r²SCAN+rVV10//rev-vdW-DF2 predicts that an adlayer of OH on Ni/Si-terminated NiSi(010) (axes b < a < c) (1.16 nm² cell) (remark: not checked against measurements; lies above a mixture of thinner and denser layers in rev-vdW-DF2) has an adsorbate formation energy averaged over the layer, 3.5 nm⁻², with chemical potentials set by H2O(g) and H2(g) of -1.52 eV and an adsorbate formation energy averaged over the layer, 5.2 nm⁻², with chemical potentials set by H2O(g) and H2(g) of -1.55 eV. optB88-vdW//rev-vdW-DF2 predicts that Si-terminated TiSi(210) (unit cell with b < c < a) with an adsorbed layer of CHC (0.97 nm² cell) (remark: not checked against measurements) has an adsorbate formation energy averaged over the layer, 1.0 nm⁻², with chemical potentials set by CH4(g) and H2(g) of 2.79 eV, an adsorbate formation energy averaged over the layer, 2.1 nm⁻², with chemical potentials set by CH4(g) and H2(g) of 2.79 eV, an adsorbate formation energy averaged over the layer, 3.1 nm⁻², with chemical potentials set by CH4(g) and H2(g) of 2.78 eV and an adsorbate formation energy averaged over the layer, 4.1 nm⁻², with chemical potentials set by CH4(g) and H2(g) of 2.79 eV. RPBE//rev-vdW-DF2 predicts that an adlayer of OH on Al-terminated RuAl(100) (1.07 nm² cell) (remark: not checked against measurements) has an adsorbate formation energy averaged over the layer, 0.9 nm⁻², with chemical potentials set by H2O(g) and H2(g) of -1.06 eV, an adsorbate formation energy averaged over the layer, 3.7 nm⁻², with chemical potentials set by H2O(g) and H2(g) of -1.19 eV, an adsorbate formation energy averaged over the layer, 5.6 nm⁻², with chemical potentials set by H2O(g) and H2(g) of -1.19 eV, an adsorbate formation energy averaged over the layer, 7.4 nm⁻², with chemical potentials set by H2O(g) and H2(g) of -1.07 eV and an adsorbate formation energy averaged over the layer, 14.9 nm⁻², with chemical potentials set by H2O(g) and H2(g) of -0.68 eV. r²SCAN+rVV10//rev-vdW-DF2 predicts that an adlayer of MoCp on Mo(111) (1.55 nm² cell) (remark: not checked against measurements; at best metastable in rev-vdW-DF2; a forced packing, past saturation) has an adlayer formation energy per adsorbate at 5.8/nm², with bulk Mo, gaseous CH4 and gaseous H2 as reference states of 6.32 eV. RPBE//rev-vdW-DF2 gives an adlayer of Cp on Ni-terminated δ-Ni2Si(100) (axes b < a < c) (1.57 nm² cell) (remark: not checked against measurements) an adsorbate formation energy averaged over the layer, 0.6 nm⁻², with chemical potentials set by CH4(g) and H2(g) of 6.12 eV, an adsorbate formation energy averaged over the layer, 1.3 nm⁻², with chemical potentials set by CH4(g) and H2(g) of 6.12 eV, an adsorbate formation energy averaged over the layer, 1.9 nm⁻², with chemical potentials set by CH4(g) and H2(g) of 6.14 eV, an adsorbate formation energy averaged over the layer, 2.5 nm⁻², with chemical potentials set by CH4(g) and H2(g) of 6.48 eV, an adsorbate formation energy averaged over the layer, 3.2 nm⁻², with chemical potentials set by CH4(g) and H2(g) of 6.75 eV and an adsorbate formation energy averaged over the layer, 3.8 nm⁻², with chemical potentials set by CH4(g) and H2(g) of 7.05 eV. optB88-vdW//rev-vdW-DF2 gives an adlayer of atomic O on Si-terminated Mo5Si3(110) (1.01 nm² cell) (remark: not checked against measurements; the surface itself rearranges; lies above a mixture of thinner and denser layers in rev-vdW-DF2) an average formation energy per adsorbate with respect to O2 gas, 13.9 adsorbates/nm² of -3.42 eV and an average formation energy per adsorbate with respect to O2 gas, 15.9 adsorbates/nm² of -3.47 eV. r²SCAN+rVV10//rev-vdW-DF2 predicts that C5H4Et adsorbed on Ir(211) (1.82 nm² cell) (remark: not checked against measurements) has an adsorbate formation energy averaged over the layer, 0.5 nm⁻², with chemical potentials set by CH4(g) and H2(g) of 4.58 eV, an adsorbate formation energy averaged over the layer, 1.1 nm⁻², with chemical potentials set by CH4(g) and H2(g) of 4.61 eV, an adsorbate formation energy averaged over the layer, 1.6 nm⁻², with chemical potentials set by CH4(g) and H2(g) of 4.73 eV, an adsorbate formation energy averaged over the layer, 2.2 nm⁻², with chemical potentials set by CH4(g) and H2(g) of 4.82 eV, an adsorbate formation energy averaged over the layer, 2.7 nm⁻², with chemical potentials set by CH4(g) and H2(g) of 5.35 eV and an adsorbate formation energy averaged over the layer, 3.3 nm⁻², with chemical potentials set by CH4(g) and H2(g) of 5.80 eV. optB88-vdW//rev-vdW-DF2 gives CH3C/Ru(0001) (1.02 nm² cell) (remark: a forced packing, past saturation) an adsorbate formation energy averaged over the layer, 12.8 nm⁻², with chemical potentials set by CH4(g) and H2(g) of 2.00 eV. rev-vdW-DF2 gives the (CH3)3CN adlayer on the Si-terminated Mo3Si(110) surface (2.03 nm² cell) (remark: not checked against measurements; a forced packing, past saturation; lies above a mixture of thinner and denser layers in rev-vdW-DF2) an average formation energy per adsorbate at a coverage of 4.4 nm⁻², relative to gas-phase CH4, NH3 and H2 of 2.99 eV. r²SCAN+rVV10//rev-vdW-DF2 gives an adlayer of carbon atoms on the Si/Ti-terminated (131) facet of TiSi2 in the C54 structure (unit cell with a < b < c) (1.11 nm² cell) (remark: not checked against measurements; the surface itself rearranges; lies above a mixture of thinner and denser layers in rev-vdW-DF2) an adsorbate formation energy averaged over the layer, 3.6 nm⁻², with chemical potentials set by CH4(g) and H2(g) of 2.04 eV. optB88-vdW//rev-vdW-DF2 gives Si-terminated HfSi(210) (unit cell with b < c < a) with an adsorbed layer of NH2 (1.07 nm² cell) (remark: not checked against measurements; the surface itself rearranges; at best metastable in rev-vdW-DF2) an adsorbate formation energy averaged over the layer, 13.1 nm⁻², with chemical potentials set by NH3(g) and H2(g) of -0.33 eV. RPBE//rev-vdW-DF2 gives the CHC adlayer on the Mo/Si-terminated (110) surface of tetragonal MoSi2 (1.25 nm² cell) (remark: not checked against measurements; the surface itself rearranges; at best metastable in rev-vdW-DF2) an adsorbate formation energy averaged over the layer, 9.6 nm⁻², with chemical potentials set by CH4(g) and H2(g) of 4.55 eV. r²SCAN+rVV10//rev-vdW-DF2 predicts that an adlayer of N(CH3)2 on Si-terminated tetragonal WSi2(112) (1.24 nm² cell) (remark: not checked against measurements; the surface itself rearranges) has an average formation energy per adsorbate at a coverage of 5.6 nm⁻², relative to gas-phase CH4, NH3 and H2 of 1.20 eV and an average formation energy per adsorbate at a coverage of 6.4 nm⁻², relative to gas-phase CH4, NH3 and H2 of 1.50 eV. r²SCAN+rVV10//rev-vdW-DF2 predicts that NH-covered Si-terminated ZrSi2(021) (c < a < b setting) (0.92 nm² cell) (remark: not checked against measurements) has an adsorbate formation energy averaged over the layer, 1.1 nm⁻², with chemical potentials set by NH3(g) and H2(g) of -0.97 eV, an adsorbate formation energy averaged over the layer, 4.4 nm⁻², with chemical potentials set by NH3(g) and H2(g) of -0.77 eV and an adsorbate formation energy averaged over the layer, 6.6 nm⁻², with chemical potentials set by NH3(g) and H2(g) of -0.72 eV. optB88-vdW//rev-vdW-DF2 gives an adlayer of NH2 on Si-terminated PtSi(011) (axes b < a < c) (1.58 nm² cell) (remark: not checked against measurements; the surface itself rearranges; lies above a mixture of thinner and denser layers in rev-vdW-DF2) an adsorbate formation energy averaged over the layer, 7.0 nm⁻², with chemical potentials set by NH3(g) and H2(g) of -0.87 eV and an adsorbate formation energy averaged over the layer, 7.6 nm⁻², with chemical potentials set by NH3(g) and H2(g) of -0.84 eV. r²SCAN+rVV10//rev-vdW-DF2 predicts that OH/Co(0001) (0.85 nm² cell) (remark: not checked against measurements; at best metastable in rev-vdW-DF2) has an adsorbate formation energy averaged over the layer, 11.8 nm⁻², with chemical potentials set by H2O(g) and H2(g) of -0.52 eV and an adsorbate formation energy averaged over the layer, 14.1 nm⁻², with chemical potentials set by H2O(g) and H2(g) of -0.43 eV. r²SCAN+rVV10//rev-vdW-DF2 gives an adlayer of acac on Sc/Si-terminated ScSi(010) (axes c < a < b) (1.16 nm² cell, acac: acetylacetonate) (remark: not checked against measurements) an average formation energy per adsorbate at a coverage of 0.9 nm⁻², relative to gas-phase CH4, H2O and H2 of 2.74 eV, an average formation energy per adsorbate at a coverage of 2.6 nm⁻², relative to gas-phase CH4, H2O and H2 of 2.60 eV and an average formation energy per adsorbate at a coverage of 3.4 nm⁻², relative to gas-phase CH4, H2O and H2 of 2.74 eV. RPBE//rev-vdW-DF2 gives OH-covered Co/Si-terminated CoSi2(110) (1.21 nm² cell) (remark: not checked against measurements; the surface itself rearranges) an adsorbate formation energy averaged over the layer, 9.9 nm⁻², with chemical potentials set by H2O(g) and H2(g) of -0.48 eV and an adsorbate formation energy averaged over the layer, 11.5 nm⁻², with chemical potentials set by H2O(g) and H2(g) of -0.46 eV. RPBE//rev-vdW-DF2 predicts that adsorbed atomic aluminum on Al-terminated Al3Ta(110) (1.4 nm² cell) (remark: not checked against measurements) has an average formation energy per adsorbate at a coverage of 0.7 nm⁻², relative to bulk Al of 0.25 eV and an average formation energy per adsorbate at a coverage of 17.2 nm⁻², relative to bulk Al of -0.01 eV. rev-vdW-DF2 predicts that atomic F adlayer on Ni(111) (0.85 nm² cell) (remark: not checked against measurements) has an average formation energy per adsorbate with respect to F2 gas, 16.5 adsorbates/nm² of -2.35 eV and an average formation energy per adsorbate with respect to F2 gas, 18.9 adsorbates/nm² of -2.19 eV. optB88-vdW//rev-vdW-DF2 predicts that HCOO/Rh(211) (1.07 nm² cell) has an average formation energy per adsorbate at a coverage of 7.5 nm⁻², relative to gas-phase H2O, CH4 and H2 of 1.10 eV, an average formation energy per adsorbate at a coverage of 8.4 nm⁻², relative to gas-phase H2O, CH4 and H2 of 1.24 eV, an average formation energy per adsorbate at a coverage of 9.4 nm⁻², relative to gas-phase H2O, CH4 and H2 of 1.49 eV and an average formation energy per adsorbate at a coverage of 11.2 nm⁻², relative to gas-phase H2O, CH4 and H2 of 1.84 eV. RPBE//rev-vdW-DF2 gives an adlayer of CH on Si/Ti-terminated Ti5Si3(0001) (1.44 nm² cell) (remark: not checked against measurements; at best metastable in rev-vdW-DF2; its magnetic state may differ from rev-vdW-DF2's; the program warned about an electronic state) an adsorbate formation energy averaged over the layer, 10.4 nm⁻², with chemical potentials set by CH4(g) and H2(g) of 1.78 eV. optB88-vdW//rev-vdW-DF2 predicts that an adlayer of atomic N on Al-terminated γ-TiAl(110) (1.37 nm² cell) (remark: not checked against measurements; lies above a mixture of thinner and denser layers in rev-vdW-DF2) has an average formation energy per adsorbate with respect to N2 gas, 4.4 adsorbates/nm² of -1.87 eV. optB88-vdW//rev-vdW-DF2 gives an adlayer of tmm on Ru/Si-terminated CsCl-type RuSi(110) (0.97 nm² cell, tmm: trimethylenemethane) (remark: not checked against measurements; the surface itself rearranges; a forced packing, past saturation) an adsorbate formation energy averaged over the layer, 6.2 nm⁻², with chemical potentials set by CH4(g) and H2(g) of 5.55 eV. rev-vdW-DF2 predicts that CH3C-covered N/Ti-terminated TiN(100) (1.07 nm² cell) (remark: not checked against measurements) has an adsorbate formation energy averaged over the layer, 0.9 nm⁻², with chemical potentials set by CH4(g) and H2(g) of 2.96 eV, an adsorbate formation energy averaged over the layer, 1.9 nm⁻², with chemical potentials set by CH4(g) and H2(g) of 2.96 eV, an adsorbate formation energy averaged over the layer, 3.7 nm⁻², with chemical potentials set by CH4(g) and H2(g) of 2.94 eV, an adsorbate formation energy averaged over the layer, 4.7 nm⁻², with chemical potentials set by CH4(g) and H2(g) of 2.97 eV, an adsorbate formation energy averaged over the layer, 5.6 nm⁻², with chemical potentials set by CH4(g) and H2(g) of 2.97 eV and an adsorbate formation energy averaged over the layer, 6.5 nm⁻², with chemical potentials set by CH4(g) and H2(g) of 3.02 eV. RPBE//rev-vdW-DF2 predicts that O adlayer on the Si-terminated NiSi2(111) surface (1.15 nm² cell) (remark: not checked against measurements; the surface itself rearranges; lies above a mixture of thinner and denser layers in rev-vdW-DF2) has an average formation energy per adsorbate with respect to O2 gas, 5.2 adsorbates/nm² of -2.27 eV and an average formation energy per adsorbate with respect to O2 gas, 7.8 adsorbates/nm² of -2.44 eV. RPBE//rev-vdW-DF2 gives the CH adlayer on the Al-terminated Al3Ti(110) surface (1.4 nm² cell) (remark: not checked against measurements; the surface itself rearranges; at best metastable in rev-vdW-DF2; may be far too high, as forms that rebuild the surface were set aside) an adsorbate formation energy averaged over the layer, 9.3 nm⁻², with chemical potentials set by CH4(g) and H2(g) of 1.99 eV. r²SCAN+rVV10//rev-vdW-DF2 predicts that an adlayer of Cp on N-terminated ε-TaN(10-11) (1.12 nm² cell) (remark: not checked against measurements; a forced packing, past saturation) has an adsorbate formation energy averaged over the layer, 4.5 nm⁻², with chemical potentials set by CH4(g) and H2(g) of 5.64 eV. r²SCAN+rVV10//rev-vdW-DF2 gives NH2-covered Hf/N-terminated HfN(100) (1.03 nm² cell) (remark: not checked against measurements; the program warned about an electronic state) an adsorbate formation energy averaged over the layer, 1.0 nm⁻², with chemical potentials set by NH3(g) and H2(g) of -1.34 eV, an adsorbate formation energy averaged over the layer, 7.8 nm⁻², with chemical potentials set by NH3(g) and H2(g) of -1.50 eV, an adsorbate formation energy averaged over the layer, 9.7 nm⁻², with chemical potentials set by NH3(g) and H2(g) of -1.44 eV and an adsorbate formation energy averaged over the layer, 11.7 nm⁻², with chemical potentials set by NH3(g) and H2(g) of -1.31 eV. r²SCAN+rVV10//rev-vdW-DF2 predicts that Ta adlayer on the Si-terminated TaSi2(10-12) surface (1.53 nm² cell) (remark: not checked against measurements; the surface itself rearranges; may be far too high, as forms that rebuild the surface were set aside) has an average formation energy per adsorbate at a coverage of 17.0 nm⁻², relative to bulk Ta of 0.36 eV and an average formation energy per adsorbate at a coverage of 17.7 nm⁻², relative to bulk Ta of 0.37 eV. r²SCAN+rVV10//rev-vdW-DF2 predicts that atomic Br adlayer on W(110) (1.14 nm² cell) has an average formation energy per adsorbate with respect to Br2 gas, 0.9 adsorbates/nm² of -2.95 eV, an average formation energy per adsorbate with respect to Br2 gas, 2.6 adsorbates/nm² of -2.96 eV, an average formation energy per adsorbate with respect to Br2 gas, 3.5 adsorbates/nm² of -2.97 eV, an average formation energy per adsorbate with respect to Br2 gas, 5.3 adsorbates/nm² of -2.88 eV, an average formation energy per adsorbate with respect to Br2 gas, 7.0 adsorbates/nm² of -2.71 eV and an average formation energy per adsorbate with respect to Br2 gas, 7.9 adsorbates/nm² of -2.58 eV. RPBE//rev-vdW-DF2 gives N adlayer on the mixed Al/Rh-terminated RhAl(110) surface (1.01 nm² cell) (remark: not checked against measurements) an average formation energy per adsorbate with respect to N2 gas, 1.0 adsorbates/nm² of 0.60 eV and an average formation energy per adsorbate with respect to N2 gas, 4.0 adsorbates/nm² of 0.59 eV.